At the DFT (r2SCAN) level, Nb$_{6}$Al$_{7}$ (space group R$\bar{3}$m) shows a PDOS(E$_{F}$) of niobium 4d orbitals per eV per atom of Nb of 1.14 and a PDOS(E$_{F}$) of aluminum 3p orbitals per eV per atom of Al of 0.16.
At the DFT (r2SCAN) level, La$_{8}$Ag$_{2}$Sn (space group C2/m) shows a PDOS(E$_{F}$) of lanthanum 5d orbitals per eV per atom of La of 1.08, a PDOS(E$_{F}$) of lanthanum 4f orbitals per eV per atom of La of 0.11, a PDOS(E$_{F}$) of silver 4d orbitals per eV per atom of Ag of 0.066, a PDOS(E$_{F}$) of tin 5s orbitals per eV per atom of Sn of 0.019 and a PDOS(E$_{F}$) of tin 5p orbitals per eV per atom of Sn of 0.28.
According to DFT (r2SCAN), VPdAu6 (space group P4/mmm) has a PDOS(E$_{F}$) of vanadium 3d orbitals per eV per atom of V of 1.99, a PDOS(E$_{F}$) of palladium 4d orbitals per eV per atom of Pd of 0.13 and a PDOS(E$_{F}$) of gold 5d orbitals per eV per atom of Au of 0.20.
According to DFT (r2SCAN), BaIrCu$_{2}$ (space group R$\bar{3}$m) has a PDOS(E$_{F}$) of barium 5d orbitals per eV per atom of Ba of 0.25, a PDOS(E$_{F}$) of iridium 5d orbitals per eV per atom of Ir of 0.79 and a PDOS(E$_{F}$) of copper 3d orbitals per eV per atom of Cu of 0.22.